Computed values

- phosphosilicate glass with one P to eight Si (modelled as Si32P4O74), one CO2 molecule, at one cell's lowest site, centred 2.86 Å from the nearest atom of the undisturbed glass, closest contact C to O 2.83 Å: PBE0-D3(BJ) on r2SCAN+rVV10 geometries (remark: not checked against measurements; the glass is a bond-switching model) solution energy (from the free gas, negative if bound) -0.38 eV
- surface decomposition of C2H6* to C2H5* + H* on the Si termination of CoSi2(111): rev-vdW-DF2 (remark: this method missed its lab check) activation barrier from the adsorbed reactant 1.20 eV, energy of the transition state relative to the gas-phase reactant 1.00 eV
- amorphous In-Ga-Zn-O (In:Ga:Zn = 1:2:1), In atom (neighbours O at 2.03, 2.13, 2.13 and 2.22 Å; nearest metal Ga at 2.93 Å; 2.25 Å from the defect) at an O vacancy (charge +1; the missing O was bonded to 2 In and 1 Ga; nearest metals Ga at 1.9 Å, In at 2.2 Å, In at 2.3 Å, Zn at 2.9 Å and In at 3.7 Å): HSE06 on r2SCAN geometries (remark: not checked against measurements; a learned potential made the glass; this method's Ga and In couplings were 30 to 70% too small in two measured radicals; the isotropic part lacks core polarization; this form is never the stable one in HSE06) isotropic ¹¹⁵In hyperfine coupling 502 MHz, principal ¹¹⁵In hyperfine value (smallest in size) 478 MHz, principal ¹¹⁵In hyperfine value (middle in size) 479 MHz, principal ¹¹⁵In hyperfine value (largest in size) 548 MHz
- layered hexagonal (held flat) GaN with In on 33.3% of the cation sites, clamped to the wurtzite phase's (0001) plane at 0% biaxial strain, one quasi-random Ga32In16N48 cell: PBEsol (remark: not checked against measurements) energy relative to the wurtzite film 497.8 meV per formula unit
- transition state in the aqueous cleavage of the Ga-P bond of Ga(OH)2(H2O)-PH2 (a cluster model of GaP) by OH⁻, no further explicit waters, etchant at 1 mol/L, hydrolysis; at this point: Ga-O forms, Ga-P breaks and H transfer: B3LYP-D4/C-PCM Ga-P distance (bond to the leaving group) 3.161 Å, magnitude of the imaginary frequency 164 cm-1, Ga-O distance (forming bond) 2.042 Å, angle between the forming bond and the bond to the leaving group 72 degrees
- pristine m-HfO2(-111), ordered monolayer of the amine C4H11N (R-NH2 → RNH2*, R = butyl), molecules packed at 2.29 per nm², 1 to a cell: r2SCAN+rVV10 on rev-vdW-DF2 geometries (remark: not checked against measurements) reaction energy per molecule (from the uncoated surface and the gas, negative if favourable) -1.85 eV
- bixbyite In2O3 (space group Ia-3), Be on In's site, C2-symmetric In site, charge -1, Be relaxed off the site: r2SCAN displacement of Be from the lattice site 0.82 Å
- unsaturated bond on a Si atom bonded to three C atoms, close to the interface of SiO2 on the polar faces of 4H-SiC, model 3, 0.6 Å into the 4H-SiC from interface 1, the Si face, (0001), of 4H-SiC against SiO2, total charge +1, reaction: Si-H → bare Si + H in a nearby bond: r2SCAN + harmonic transition-state theory (remark: one path at one site in one model; the bonds that change differ from those named; only H's modes are counted; no tunnelling; the same calculation in HSE06 missed its lab check) kinetic isotope effect on the reverse rate, hydrogen over deuterium (at 125 °C) 3.3, kinetic isotope effect on the reverse rate, hydrogen over deuterium (at 400 °C) 2.1
- Zn-substituted GaAs (F-43m, 3.7% Zn occupancy on the Ga site, 8.1×10²⁰ cm⁻³), periodic charge-neutral doping, pristine r2SCAN lattice constants, SOC not included: HSE06 on r2SCAN geometries (remark: not checked against measurements) band velocity relative to the undoped band's (corrected for the array's band folding, at the Fermi surface) 1, spectral weight kept by the unfolded band (at the Fermi surface) 96 %, share of the band on Zn (at the Fermi surface) 2.4 %, share of the band on the replaced atom before doping (at the Fermi surface) 1.0 %
- free pair of neutral beryllium and silicon atoms, lowest electronic state found, unrestricted calculation: scalar-relativistic r2SCAN net number of unpaired spins (0.05 Å apart) 0.00, net number of unpaired spins (0.07 Å apart) 0.00, net number of unpaired spins (0.1 Å apart) 0.00, net number of unpaired spins (0.125 Å apart) 0.00, net number of unpaired spins (0.15 Å apart) 0.00, net number of unpaired spins (0.2 Å apart) 0.00
- wurtzite AlN (space group P63mc), S on N's site: DD-RSH-CAM (remark: a further charge may be stable; this method missed its lab check) highest stable charge 1 e, lowest stable charge 0.00 e
- SiC (space group F-43m), Al on Si's site at the antiphase boundary on (110), after sliding sideways from the ideal structure, charge -1: PBEsol on r2SCAN geometries (remark: not checked against measurements; the reference site may not be converged) segregation energy (on the site nearest the fault plane, negative if bound) 0.518 eV, segregation energy (on the lowest site near the fault, negative if bound) -0.049 eV
- unterminated a-InGaZnO4 slab, etch step CH2F2(g) → CH2F (on 1 O) + F (on 2 Zn) (CH2F2 breaking its C-F bond), in-plane cell area of 1.16 nm²: RPBE//r2SCAN+rVV10 (remark: not checked against measurements; one patch of a glass that a learned potential made) adsorption energy before reaction (negative if bound) -0.11 eV, reaction energy (from the separated reactants to the product) -1.06 eV
- the reaction Rh(chd)* + O* → Rh* + cyclo[CH(O)CH2CH2CHCHCH]* on Rh(111), chd: 1,3-cyclohexadiene: rev-vdW-DF2 (remark: the saddle is only one stage's, and another may be higher; DFT didn't follow the whole path) Rh-C distance in the transition state (breaking bond) 2.05 Å, C-O distance in the transition state (forming bond) 1.86 Å, magnitude of the transition state's imaginary frequency (rigid slab) 385 cm-1, net Bader charge on the adsorbate in the transition state -0.50 e, zero-point correction to the forward barrier -0.07 eV
- free pair of neutral hydrogen and ruthenium atoms, lowest-energy state found, ratio of the interatomic potential to the unscreened nuclear repulsion: scalar-relativistic r2SCAN (remark: not checked against measurements) screening function (0.6 Å apart) 0.0557, screening function (0.7 Å apart) 0.0360, screening function (0.8 Å apart) 0.0227, screening function (0.9 Å apart) 0.0135, screening function (1 Å apart) 0.00685, screening function (1.1 Å apart) 0.00209
- gaseous Mn(OH)⁺, sextet, cation of: hydroxomanganese: ωB97X-D3(BJ) zero-point energy 0.308 eV
- an extra Ru atom in amorphous silicon oxycarbide with 9% C and no H, charge +1, Fermi level at mid-gap, mean over cells' lowest sites: r2SCAN (remark: not checked against measurements; the glass is a bond-switching model) solution energy (against bulk Ru) 4.27 eV, solution energy (against a free Ru atom) -2.00 eV
- CH2 on a Si(100)-(2×1) slab whose dimer atoms each carry one Cl, 0.85 intact molecules per nm²: rev-vdW-DF2//r2SCAN+rVV10 (remark: not checked against measurements; distant slab atoms move, so it may depend on the cell's size; at best metastable, as a reacted form is lower in r2SCAN+rVV10) adsorption energy (negative if bound) -2.05 eV
- zinc blende AlN doped with 8.33% In on the cation sites, cell and ions relaxed to zero stress, single Al44In4N48 SQS cell: r2SCAN (remark: not checked against measurements) energy relative to the wurtzite phase 50.2 meV per formula unit
- the gas-phase reaction GaH2(hmds) → GaH + SiMe3(NHSiMe3), hmds: bis(trimethylsilyl)amido: PBE0-D3(BJ) (remark: not checked against measurements) activation enthalpy at 298 K (one step) 228.7 kJ/mol, activation entropy at 298 K and 1 bar (one step) 5 J/(mol K)
- Al/Sc-terminated Al3Sc(111) with adsorbed AlCl3I: rev-vdW-DF2 net Bader charge on the adsorbate -0.79 e, work function change on adsorption (one adsorbate per 1.16 nm²) 0.73 eV, highest harmonic wavenumber of the adsorbate 549 cm-1
- C2H5(ads) → CH3(ads) + CH2(ads) on Pt(111): harmonic transition-state theory on optB88-vdW//rev-vdW-DF2 (remark: the same calculation in rev-vdW-DF2 missed its lab check on barriers) log10 of the forward rate constant in s⁻¹ (200 °C) -4.7, log10 of the forward rate constant in s⁻¹ (300 °C) -1.6, log10 of the forward rate constant in s⁻¹ (400 °C) 0.6, log10 of the backward rate constant in s⁻¹ (300 °C, per site at unit coverages) 0.0
- α-cristobalite SiO2(101) with 4.9 Si-H per nm², surface Si atom (bonded to 3 O, and to O of the adsorbate; 0.5 Å below the adsorbate-free surface's top heavy atom) beside reacted atomic O (turned into OH (with H from the slab, on Si)), adsorbate coverage of 0.61 per nm²: r2SCAN ΔSCF on r2SCAN+rVV10 geometries (remark: its lab check passed, but had no case like this; other products may be lower) core-level Si 2p3/2 binding energy (from the vacuum level of the adsorbate-free surface, calibrated to one measured line) 108.42 eV, core-level Si 2p3/2 binding-energy shift (relative to the substrate's own line) 0.05 eV, initial-state part of the Si 2p3/2 shift (relative to the substrate's own line) -0.10 eV, final-state (screening) part of the Si 2p3/2 shift (relative to the substrate's own line) 0.15 eV
- Be-doped wurtzite ZnO with Be on 25% of cation sites, (0001) growth plane, -2% biaxial strain, disorder represented by a single quasi-random Zn36Be12O48 supercell: PBEsol (remark: not checked against measurements) lattice constant a 3.030 Å, lattice constant c 5.080 Å
- dissociation of adsorbed CH2OH into adsorbed CH2 and OH on the Si-terminated TaSi2(10-12) surface: optB88-vdW//rev-vdW-DF2 (remark: not checked against measurements; the surface itself rearranges) reaction energy (each species adsorbed separately) -1.22 eV
- tungsten hemicarbide (W2C) (space group P-31m, no. 162), interstitial hydrogen atom (H_i), additional low-energy H_i geometry, neighbours W ×6 and C ×2, nearest pristine-lattice W site at 2.10 Å: r2SCAN shortest H-W distance 2.12 Å, shortest H-C distance 2.42 Å
- β-Si3N4(0001) with 6.0 Si-H and 6.0 NH per nm², surface Si atom (bonded to 4 N; 1.6 Å below the surface's top heavy atom; one of 9 alike): r2SCAN on r2SCAN+rVV10 geometries Bader charge of Si (ground state) 3.09 e, Bader charge of Si (with the core hole, counting its charge) 3.08 e
- Zr on Mo's site in free-standing monolayer 2H-MoTe2: rev-vdW-DF2 most stable charge with Fermi level in mid gap -1 e
- gaseous dichlorobis(cyclopentadienyl)hafnium (HfCp2Cl2), Hf atom (bonded to 2 Cl and 10 C), one molecule in free space: RPBE ΔSCF on r2SCAN+rVV10 geometries (remark: its lab check passed, but lacked some of these elements; less sure for a transition metal in a compound) core-level Hf 4f7/2 binding-energy shift (relative to Hf bonded to 4 Cl in gaseous HfCl4) -1.97 eV
- bond-breaking step that turns adsorbed CH3C(CH)NH2 into adsorbed CH3C(CH)NH plus hydrogen adatom on Al/Ni-terminated NiAl(110): RPBE//rev-vdW-DF2 (remark: not checked against measurements) reaction energy (each species adsorbed separately) -0.47 eV
- aqueous equilibrium [VO(OH)3] + H2O2 + H2O ⇌ [VO(O2)(OH)(H2O)3], ligand, in any protonation state: peroxide: PBE0-D3(BJ)/SMD//B3LYP-D4 with no outer waters (remark: not checked against measurements, and ωB97M-V/SMD's mean absolute error on binding constants is 8.1 log units) log10 of the equilibrium constant at 25 °C -6.3
- Co at the coincidence boundary between Ru (0001) and WC-prototype TaN (0001) terminated by N, 1.01 nm² of interface per solute atom, surface cell ratio 16:13, relative rotation 13.9°, residual TaN strain 2.2% / 2.2%: r2SCAN (remark: this method missed its lab check; an idealized interface, with no sites tried inside the TaN; the fracture surfaces are metastable) Rice-Wang change in the work of separation per solute atom (negative if embrittling) (solute on the TaN fracture surface) 0.01 eV, change in the work of separation per area (solute on the TaN fracture surface) 0.00 J/m²